Calculated properties

According to HISS, silicon incorporated on the hafnium sublattice adjacent to niobium incorporated on the hafnium sublattice in monoclinic HfO2 (total spin moment of 1 μB in the 0 charge state and 2 μB in the -1 charge state, with a metastable structure in the 0 charge state) (remark: such values missed their lab check) has a PL band width W(0 K) for electron capture by the 0 state of 0.57 eV.

At the HSE06 on r2SCAN geometries level, an O atom (bonded to 3 Ga; 3.63 Å from the defect) at an O vacancy holding two H (charge +2; as one H on metal and a hydroxyl; the missing O was bonded to 4 Zn; nearest metals Zn at 1.8 Å, Zn at 1.9 Å, Zn at 2.1 Å, Zn at 2.4 Å and Zn at 3.4 Å) in a-Ga-Zn-O (cation ratio Ga:Zn = 1:2) (remark: such values missed their lab check; a learned potential made the glass) shows an oxygen-17 quadrupolar coupling C_Q of 6.13 MHz.

According to hybrid DFT (HSE06), cadmium incorporated on the aluminum sublattice in AlN (charge 0, spin 1/2, about C3v symmetry, nucleus: N with 3 Al at 1.90 Å and 1 Cd at 2.26 Å, with the most spin) has a ¹⁴N A-tensor eigenvalue of smallest magnitude of -11.7 MHz, a ¹⁴N HFC principal value A_ii (second largest in magnitude) of -11.7 MHz, a largest-magnitude principal value of the ¹⁴N hyperfine tensor of 72.9 MHz and a core-polarization contribution to the ¹⁴N isotropic hyperfine coupling constant of -28.2 MHz.

According to DFT (r2SCAN), an O atom (bonded to 4 In; 3.17 Å from the defect) at an O vacancy (charge +2; the missing O was bonded to 2 In and 1 Ga; nearest metals Ga at 2.1 Å, In at 2.2 Å, In at 2.3 Å, In at 3.2 Å and Zn at 3.3 Å) in amorphous In-Ga-Zn oxide (In:Ga:Zn = 3:1:1) (remark: not checked against measurements; a learned potential made the glass; includes a lasting rearrangement of the glass; without the cell's charged background, about 0.2 eV higher per unit of positive charge; with the core hole its sign may differ) has an O 1s binding energy shift in the initial-state approximation, relative to the O mean in the pristine film of 0.09 eV and an initial-state ΔBE(O 1s) vs. the same atom without the defect of -0.04 eV.

At the DFT (r2SCAN) level, tin incorporated on the gallium sublattice adjacent to carbon incorporated on the oxygen sublattice in monoclinic Ga2O3 (charge +1, O position with CN 3 and d(O–Ga) = 1.84–1.94 Å, plus Ga position with CN 6 and d(Ga–O) = 1.94–2.07 Å) shows a Bader charge on a single O atom at 2.1 Å from the defect centre of -1.15 e, a mean Bader charge per atom for 2 O atoms lying 2.3 Å from the defect center of -1.31 e, a mean Bader charge per atom for 2 Ga atoms lying 2.5 Å from the defect center of 1.73 e, a mean Bader charge per atom for 2 O atoms lying 2.5 Å from the defect center of -1.29 e, a mean Bader charge per atom for 2 Ga atoms lying 3.0 Å from the defect center of 1.89 e and a Bader charge on a single O atom at 3.0 Å from the defect centre of -1.30 e.

According to HSE06-D3(BJ)//r2SCAN+rVV10 with a ωB97M-V cluster correction, the etch step (*Ge)(*Si)(*SiH)GeF + HF(g) + H2O(g) → (*Ge)(*SiH)GeF2 + *SiH + H2O(g) (HF breaking the Ge-Si back bond, with H2O as the proton's relay) on H-terminated Si0.5Ge0.5(100)-(2×1) with one H per dimer atom (at the Ge initially bonded to F (1.77 Å), Si (2.40 Å), Si (2.47 Å) and Ge (2.44 Å), breaking its 2.40 Å bond, 1.22 nm² cell) (remark: not checked against measurements; one random arrangement of the alloy) has an E_coads (both molecules before reaction, negative when bound) of -0.95 eV, a ΣE(isolated products) − ΣE(isolated reactants) of -0.08 eV, an energy of the adsorbed products relative to the separated reactants of -0.52 eV and an energy required to desorb the volatile reaction product of 0.44 eV.

At the HSE06 ΔSCF on r2SCAN+rVV10 geometries level, an F atom (bonded to 2 In of the surface; F-surface In 2.21 to 2.30 Å) of reacted NF3 (split into NO (with O from the slab, on O) and 3 × F (on In)) on uncovered (111) face of In2O3 in its bixbyite form (at a coverage of 0.56/nm²) (remark: not checked against measurements; other products may be lower) shows a F 1s core-electron binding energy shift (ΔCEBE) relative to F bound to N in an isolated NF3 molecule of -5.29 eV.

According to optB88-vdW//rev-vdW-DF2, the reaction CH2* + O* → CH* + OH* on Ir(100) (remark: not checked against measurements) has a ΔE of reaction with adsorbates at infinite separation of -0.72 eV.

According to DFT (r2SCAN), an In atom (bonded to 5 O; to 4 O without the defect; 2.67 Å from the defect) at interstitial H (charge -1; as a hydroxyl; nearest metals Zn at 2.5 Å, In at 2.6 Å, In at 2.6 Å, In at 2.7 Å and In at 3.1 Å) in a-In-Zn-O (cation ratio In:Zn = 5:1) (remark: not checked against measurements; a learned potential made the glass; it may ionize in a larger cell; metals trap two of the electrons, and in HSE06 such forms are almost never as stable as charge +1; includes a lasting rearrangement of the glass; without the cell's charged background, about 0.2 eV higher per unit of positive charge; with the core hole its sign may differ) has an In 1s binding energy shift in the initial-state approximation, relative to the In mean in the pristine film of -0.10 eV and an initial-state ΔBE(In 1s) vs. the same atom without the defect of -0.40 eV.

According to transition-state theory on PBEsol, a single Ni adatom on Zr(0001) (remark: the same calculation in r2SCAN+rVV10 missed its lab check on barriers; the adatom is metastable, as it's lower once it enters or rearranges the surface) has a hopping rate per path in the easiest direction at 25 °C of 2.8e+08 s⁻¹, a hopping rate per path in the easiest direction at 100 °C of 1.9e+09 s⁻¹, a hopping rate per path in the easiest direction at 250 °C of 1.6e+10 s⁻¹ and a hopping rate per path in the easiest direction at 400 °C of 5.5e+10 s⁻¹.

At the DFT (r2SCAN) level, a Si dangling bond (backed by two Si and one Ge, a model of the Pb1 centre) near the interface of SiO2 on Si0.5Ge0.5(001) with the in-plane lattice parameter of the Si0.5Ge0.5 fixed to that of Si (1.0 Å into the Si0.5Ge0.5 from interface 1, total charge 0, reaction: Si• + HF → Si-F + H) (remark: one path at one site in one model; the released atom ends up bonded, not free; not checked against measurements) shows a reaction energy (negative = exothermic) of 0.19 eV.

According to harmonic transition-state theory on optB88-vdW//rev-vdW-DF2, SiBr2N(CH3)2(ads) → SiBrN(CH3)2(ads) + Br(ads) on C54-TiSi2(131) (Si/Ti termination, a < b < c) (remark: the same calculation in rev-vdW-DF2 missed its lab check on barriers; a bond is so stretched that an adsorbate may be little more than its pieces; the path may not begin at the reactant's pose) has a log10 of the forward rate constant in s⁻¹ at 200 °C of 10.9, a log10 of the forward rate constant in s⁻¹ at 300 °C of 10.9 and a log10 of the forward rate constant in s⁻¹ at 400 °C of 10.9.

At the transition-state theory on HSE06-D3(BJ)//r2SCAN+rVV10 level, the reaction InMe2* → InMe* + Me* (further dissociation; following InMe3 → InMe2* + Me*; the grafted In is bonded to two O of the surface) on clean (10-10) facet of wurtzite-phase ZnO (1.34 nm² surface cell) (remark: not checked against measurements) shows a log10 of the rate coefficient for crossing the barrier, in s⁻¹, at 100 °C of 1.8, a log10 of the rate coefficient for crossing the barrier, in s⁻¹, at 200 °C of 4.3, a log10 of the rate coefficient for crossing the barrier, in s⁻¹, at 300 °C of 5.9 and a log10 of the rate coefficient for crossing the barrier, in s⁻¹, at 400 °C of 7.1.

At the RPBE on rescaled r2SCAN geometries level, Ar trapped at a vacancy of Ti in Ti5Si3 in P63/mcm (energetically most favorable Ti site, Ar adjacent to 5 Ti and 3 Si) (remark: not checked against measurements; includes the vacancy's move to another kind of site) shows an interstitial Ar–vacancy binding energy without zero-point correction (positive = attractive) of 0.99 eV and an E_b(Ar–vacancy) for interstitial Ar (positive = bound, incl. r²SCAN ZPE) of 0.99 eV.

According to rev-vdW-DF2//r2SCAN+rVV10, the removal of one surface atom as Ni(g) on surface formed by adsorbing 14.2 S per nm² on clean NiSi(010) (Miller indices in the Pnma cell whose shortest axis is b) (1.13 nm² surface cell) (remark: not checked against measurements; a rebuilt layer, which a real surface needn't reach; an upper bound; the starting surface has a lower form) has a ΔE_rem (minimum over sites found, any ligands supplied by the surface) of 5.37 eV.

At the HSE06 on r2SCAN geometries level, an H atom (neighbours Zn at 1.71 Å (which has 3 O), In at 1.98 Å (4 O); nearest O at 2.72 and 2.80 Å) at an O vacancy holding one H (charge 0; as H on metal; the missing O was bonded to 1 In, 1 Ga and 1 Zn; nearest metals Zn at 1.7 Å, Ga at 2.0 Å, In at 2.6 Å, Ga at 3.1 Å and Ga at 3.3 Å) in amorphous In-Ga-Zn oxide (In:Ga:Zn = 1:2:1) (remark: not checked against measurements; a learned potential made the glass; it may ionize in a larger cell; this form is never the stable one in HSE06) shows a ¹H isotropic hyperfine coupling constant of 79 MHz, an A_min(¹H) (hyperfine principal value of smallest magnitude) of 71.0 MHz, an intermediate-magnitude principal value of the ¹H hyperfine tensor of 71.0 MHz and a principal value of A(¹H) with the largest magnitude of 94.0 MHz.